- HgNa5F8 (space group I-4, #82): r2SCAN average volume of sodium atoms by Bader partitioning 7.8 Å^3, average volume of mercury atoms by Bader partitioning 14.9 Å^3, average volume of fluorine atoms by Bader partitioning 14.2 Å^3
- Co2ScYGe2 (space group P-3m1, #164): r2SCAN average volume of yttrium atoms by Bader partitioning 16.2 Å^3, average volume of scandium atoms by Bader partitioning 9.9 Å^3, average volume of cobalt atoms by Bader partitioning 15.7 Å^3, average volume of germanium atoms by Bader partitioning 22.2 Å^3